Calculated properties

gaseous XeF4, name: xenon tetrafluoride
functional: binary-encounter-Bethe (BEB) theory on G0W0 levels//ωB97X-D3(BJ)
remark: not checked against measurements
15 eV total electron ionisation (EI) cross-section: 0.139 Å²
20 eV total electron ionisation (EI) cross-section: 1.43 Å²
30 eV total electron ionisation (EI) cross-section: 4.21 Å²
50 eV total electron ionisation (EI) cross-section: 7.22 Å²
70 eV total electron ionisation (EI) cross-section: 8.45 Å²
100 eV total electron ionisation (EI) cross-section: 8.97 Å²

gaseous C5F10O, name: perfluoro(3-methyl-2-butanone)
functional: binary-encounter-Bethe (BEB) theory on G0W0 levels//ωB97X-D3(BJ)
remark: not checked against measurements
15 eV total electron ionisation (EI) cross-section: 0.173 Å²
20 eV total electron ionisation (EI) cross-section: 1.90 Å²
30 eV total electron ionisation (EI) cross-section: 7.58 Å²
50 eV total electron ionisation (EI) cross-section: 14.6 Å²
70 eV total electron ionisation (EI) cross-section: 17.8 Å²
100 eV total electron ionisation (EI) cross-section: 19.4 Å²